{"compound": "Ag2 F8 Ir1", "space_group": "#12", "method": "HSE06", "calculated band gap [eV]": 0.0}
{"compound": "Mn2CrTe4", "space_group": "Imma", "method": "r2SCAN+rVV10", "calculated band gap [eV]": 0.0}
{"compound": "Mg2 O8 V3", "space_group": "#186", "method": "HSE06", "calculated band gap [eV]": 2.5}
{"compound": "Co1 Sn3 Zr5", "space_group": "#193", "method": "r2SCAN", "calculated band gap [eV]": 0.0}
{"compound": "Pt6 Sc1 V1", "space_group": "#123", "method": "r2SCAN", "calculated band gap [eV]": 0.0}
{"compound": "Ca3 In3 Ni1 Sn2", "space_group": "#189", "method": "r2SCAN", "calculated band gap [eV]": 0.0}
{"compound": "Ru1 Se1 Te1", "space_group": "#43", "method": "HSE06", "calculated band gap [eV]": 1.0}
{"compound": "H2 S1 Y2", "space_group": "#164", "method": "r2SCAN", "calculated band gap [eV]": 0.0}
{"compound": "Ba1 P3 Pd2", "space_group": "#14", "method": "HSE06", "calculated band gap [eV]": 0.3}
{"compound": "CsLi2BiI6", "space_group": "R-3", "method": "HSE06", "calculated band gap [eV]": 3.7}
{"compound": "pseudobrookite-type Ga2TiO5", "method": "HSE06", "calculated band gap [eV]": 4.6}
{"compound": "Mg1 Se8 Ta4", "space_group": "#194", "method": "r2SCAN", "calculated band gap [eV]": 0.0}
{"compound": "Au2 Rb2 S4 Ti1", "space_group": "#132", "method": "r2SCAN+rVV10", "calculated band gap [eV]": 1.3}
{"compound": "Ce2PuN3", "space_group": "Immm", "method": "HSE06", "calculated band gap [eV]": 0.0}
{"compound": "Ba1 Se3 Te1", "space_group": "#11", "method": "HSE06", "calculated band gap [eV]": 1.4}
{"compound": "N2 Pa2 Po1", "space_group": "#139", "method": "HSE06", "calculated band gap [eV]": 0.0}